Simulation summary

formula  space group  case  theory  mean outward shift of the defect site's first shell of neighbours [Å]  largest shift of a host atom [Å]
TiCoSn  P63/mmc  neutral Co vacancy, 36-atom cell  r²SCAN  0.024  0.153
GaAl3P3As  Cm  neutral Al vacancy (next to 1 As and 3 P), 32-atom cell  r²SCAN  -0.093  0.220